Calculated properties

r²SCAN predicts that AgAuZn4 (space group F-43m) has an absorption of a small sphere in water (400 to 700 nm) of 8.7 μm²/μm³ and an absorption of a small sphere in water (700 to 1350 nm) of 3.8 μm²/μm³. r²SCAN predicts that Ag1 Ba2 Ge1 Pd6 (space group C2/m, monoclinic) has an absorption of a small sphere in water (400 to 700 nm) of 17 μm²/μm³ and an absorption of a small sphere in water (700 to 1350 nm) of 5.7 μm²/μm³. r²SCAN+rVV10 predicts that N1 S1 Sn2 Sr6 (space group Fm$\bar{3}$m, cubic) has an absorption of a small sphere in water (400 to 700 nm) of 8.5 μm²/μm³ and an absorption of a small sphere in water (700 to 1350 nm) of 4.4 μm²/μm³. r²SCAN predicts that Pd4 Sn3 Sr2 Zn1 (space group P$\bar{4}$m2, tetragonal) has an absorption of a small sphere in water (400 to 700 nm) of 35 μm²/μm³ and an absorption of a small sphere in water (700 to 1350 nm) of 5.2 μm²/μm³. r²SCAN predicts that Ba1 Ga2 Mg6 (space group P4/mmm, tetragonal) has an absorption of a small sphere in water (400 to 700 nm) of 13 μm²/μm³ and an absorption of a small sphere in water (700 to 1350 nm) of 3.7 μm²/μm³. r²SCAN gives Ga3 Rh1 Sr1 (space group P6$_3$/mmc, hexagonal) an absorption of a small sphere in water (400 to 700 nm) of 18 μm²/μm³ and an absorption of a small sphere in water (700 to 1350 nm) of 5.8 μm²/μm³. r²SCAN gives PdAl7 (space group Cmcm) an absorption of a small sphere in water (400 to 700 nm) of 4.3 μm²/μm³ and an absorption of a small sphere in water (700 to 1350 nm) of 1.0 μm²/μm³. r²SCAN gives Mn4 Mo1 Ta1 (space group F$\bar{4}$3m, cubic) an absorption of a small sphere in water (400 to 700 nm) of 9.9 μm²/μm³ and an absorption of a small sphere in water (700 to 1350 nm) of 3.4 μm²/μm³. r²SCAN gives Cu1 Hf2 Rh1 (space group P4/mmm, tetragonal) an absorption of a small sphere in water (400 to 700 nm) of 21 μm²/μm³ and an absorption of a small sphere in water (700 to 1350 nm) of 5.7 μm²/μm³. r²SCAN predicts that Ag5 Al5 Y2 (space group Pmmm, orthorhombic) has an absorption of a small sphere in water (400 to 700 nm) of 13 μm²/μm³ and an absorption of a small sphere in water (700 to 1350 nm) of 7.2 μm²/μm³. r²SCAN gives TaSi (space group P213) an absorption of a small sphere in water (400 to 700 nm) of 13 μm²/μm³ and an absorption of a small sphere in water (700 to 1350 nm) of 5.4 μm²/μm³. r²SCAN predicts that Hf2RuPt (space group Cmcm) has an absorption of a small sphere in water (400 to 700 nm) of 12 μm²/μm³ and an absorption of a small sphere in water (700 to 1350 nm) of 4.2 μm²/μm³. r²SCAN+rVV10 predicts that GeTaSe4 (space group C2/m) has an absorption of a small sphere in water (400 to 700 nm) of 17 μm²/μm³ and an absorption of a small sphere in water (700 to 1350 nm) of 5.9 μm²/μm³. r²SCAN gives Au2 Ca8 Pd1 (space group C2/m, monoclinic) an absorption of a small sphere in water (400 to 700 nm) of 63 μm²/μm³ and an absorption of a small sphere in water (700 to 1350 nm) of 6.1 μm²/μm³. r²SCAN+rVV10 predicts that La2 P1 Sr1 (space group R3m, rhombohedral) has an absorption of a small sphere in water (400 to 700 nm) of 27 μm²/μm³ and an absorption of a small sphere in water (700 to 1350 nm) of 9.4 μm²/μm³. r²SCAN gives C1 Co2 Ga1 Ru1 (space group P4/mmm, tetragonal) an absorption of a small sphere in water (400 to 700 nm) of 14 μm²/μm³ and an absorption of a small sphere in water (700 to 1350 nm) of 3.1 μm²/μm³. r²SCAN predicts that Ba1 Pd4 Sn2 (space group I4/mcm, tetragonal) has an absorption of a small sphere in water (400 to 700 nm) of 25 μm²/μm³ and an absorption of a small sphere in water (700 to 1350 nm) of 7.0 μm²/μm³. r²SCAN predicts that Mn1 Ru2 W1 (space group Fm$\bar{3}$m, cubic) has an absorption of a small sphere in water (400 to 700 nm) of 5.7 μm²/μm³ and an absorption of a small sphere in water (700 to 1350 nm) of 2.6 μm²/μm³. r²SCAN predicts that In1 Pt1 Y4 (space group F$\bar{4}$3m, cubic) has an absorption of a small sphere in water (400 to 700 nm) of 18 μm²/μm³ and an absorption of a small sphere in water (700 to 1350 nm) of 5.7 μm²/μm³. r²SCAN predicts that B4 C1 Y2 (space group Immm, orthorhombic) has an absorption of a small sphere in water (400 to 700 nm) of 21 μm²/μm³ and an absorption of a small sphere in water (700 to 1350 nm) of 7.8 μm²/μm³. r²SCAN predicts that Ge1 Sc2 Te1 (space group R$\bar{3}$m, rhombohedral) has an absorption of a small sphere in water (400 to 700 nm) of 14 μm²/μm³ and an absorption of a small sphere in water (700 to 1350 nm) of 4.4 μm²/μm³. r²SCAN+rVV10 predicts that Y3Sn5Bi2 (space group Cmmm) has an absorption of a small sphere in water (400 to 700 nm) of 13 μm²/μm³ and an absorption of a small sphere in water (700 to 1350 nm) of 3.5 μm²/μm³. r²SCAN predicts that Ga1 Pt4 Y1 (space group Cmcm, orthorhombic) has an absorption of a small sphere in water (400 to 700 nm) of 14 μm²/μm³ and an absorption of a small sphere in water (700 to 1350 nm) of 4.0 μm²/μm³. r²SCAN predicts that Sn4 Sr1 (space group Cmcm, orthorhombic) has an absorption of a small sphere in water (400 to 700 nm) of 12 μm²/μm³ and an absorption of a small sphere in water (700 to 1350 nm) of 2.8 μm²/μm³. r²SCAN predicts that Al1 Y2 Zn5 (space group Cmcm, orthorhombic) has an absorption of a small sphere in water (400 to 700 nm) of 19 μm²/μm³ and an absorption of a small sphere in water (700 to 1350 nm) of 5.5 μm²/μm³. r²SCAN predicts that B1 Hf1 Rh3 (space group Pm$\bar{3}$m, cubic) has an absorption of a small sphere in water (400 to 700 nm) of 7.7 μm²/μm³ and an absorption of a small sphere in water (700 to 1350 nm) of 3.0 μm²/μm³. r²SCAN predicts that Nb1 Ti2 Zn2 (space group P$\bar{1}$, triclinic) has an absorption of a small sphere in water (400 to 700 nm) of 12 μm²/μm³ and an absorption of a small sphere in water (700 to 1350 nm) of 4.6 μm²/μm³. r²SCAN gives Ga5 La5 Rh2 (space group C2/m, monoclinic) an absorption of a small sphere in water (400 to 700 nm) of 19 μm²/μm³ and an absorption of a small sphere in water (700 to 1350 nm) of 5.2 μm²/μm³. r²SCAN predicts that Ba1 Pd1 Pt1 (space group Imma, orthorhombic) has an absorption of a small sphere in water (400 to 700 nm) of 16 μm²/μm³ and an absorption of a small sphere in water (700 to 1350 nm) of 3.4 μm²/μm³. r²SCAN predicts that Bi2 Ga2 In7 (space group C2/m, monoclinic) has an absorption of a small sphere in water (400 to 700 nm) of 5.4 μm²/μm³ and an absorption of a small sphere in water (700 to 1350 nm) of 1.4 μm²/μm³. r²SCAN predicts that Co1 La1 Sc3 (space group Pm$\bar{3}$m, cubic) has an absorption of a small sphere in water (400 to 700 nm) of 14 μm²/μm³ and an absorption of a small sphere in water (700 to 1350 nm) of 7.3 μm²/μm³. r²SCAN predicts that In4 Ir1 Rh1 Sc2 (space group Amm2, orthorhombic) has an absorption of a small sphere in water (400 to 700 nm) of 12 μm²/μm³ and an absorption of a small sphere in water (700 to 1350 nm) of 5.8 μm²/μm³.